First-principles data

Crystal	Symmetry	System	Method	Remark	Result	experiment
lonsdaleite-type tin	-	(101̄0) face, hydrogen-terminated film, 11.9 Å thick	PBE+D3	doubtful: it includes the strain energy of another functional's geometry	surface energy γ relative to the bulk crystal and gas-phase H₂ 0.521 J m-2	-
trigonal tin dioxide	P3₂21, #154	-	GGA-PBE	-	ΔHf -1.33 eV atom⁻¹	SnO2 (rutile, P42/mnm): formation enthalpy -138.8 kcal/mol
MoWSSe3	P3m1	As substituting for Se (site 3 of 3), 1 in 12	PBE+D3(BJ)	-	substitution energy 1.49 eV	-
monoclinic Bi₂TlRbO₄	C2, #5	-	GGA-PBE	doubtful	b-axis length 9.577 Å	-
monoclinic Ga₂InP₂As	Cm, #8	(010) face, 6.0 Å slab	r²SCAN	-	ionization potential (IP) 5.45 eV	-
trigonal NiPdSi	P31m, #157	neutral Pd_Si (next to 3 Ni and 6 Pd), simulation box of 27 atoms	GGA-PBE	-	density of states within about 0.4 eV of the Fermi energy 0.440 states/eV per atom	-
rhombohedral AlB₄As₅	R3m, #160	(112̄0) face, 5.3 Å slab	GGA-PBEsol	-	E_surf 1.18 J m-2	-
orthorhombic Pd₂Ag₃LiH₄	Amm2, #38	(010) face, 4.6 Å slab	r²SCAN	doubtful: it includes the strain energy of another functional's geometry	E_surf 0.65 J m-2	-
triclinic Mo₆Ti	P1̄, #2	neutral V_Mo (next to 8 Mo), simulation box of 28 atoms	r2SCAN+D3(BJ)-ATM	-	density of states within about 0.4 eV of the Fermi energy 0.728 states/eV per atom	-
cubic ZnCuH₃	Pm3̄m, #221	-	GGA-PBEsol	-	density of states within about 0.4 eV of the Fermi energy 0.229 states/eV per atom	-
gamma-lithium aluminate	-	(001) face, 9.4 Å slab	HSE06@PBE	-	ionization potential (IP) 7.67 eV	-
rhombohedral ordered Sn₀.₂₅Si₀.₇₅	R3m, #160	(112̄0) face, hydrogen-terminated film, 6.1 Å thick	HSE06	-	calculated lowest direct band-gap energy E_dir 2.119 eV	-